When Ba2DyBiO6 (Fm-3m) is calculated with DFT (r2SCAN), the depth of the self-trapped electron's level is 1.28 eV and the electron self-trapping energy is 0.38 eV.